an isolated pair of neutral Lu and Os atoms, lowest electronic state found, spin-unrestricted | scalar-relativistic r2SCAN | expectation value of S² at a separation of 1 Å 0.76 | expectation value of S² at a separation of 1.1 Å 0.76 | expectation value of S² at a separation of 1.2 Å 0.76 | expectation value of S² at a separation of 1.3 Å 0.76 | expectation value of S² at a separation of 1.4 Å 0.76 | expectation value of S² at a separation of 1.5 Å 0.76